| Crystal | Space group | System | Functional | Electron affinity [eV] | lab value |
|---|---|---|---|---|---|
| ilmenite-type LiNbO3 | R-3 | (10-11) surface, 13.0 Å film | PBE | 3.72 | LiNbO3 (R3c): electron affinity = 1.5 eV |
| zinc-blende GaSb | F-43m | (110) surface, 4.3 Å film | PBEsol | 3.92 | electron affinity = 4.06 eV (single crystal, (110) face, photoelectric threshold minus gap) |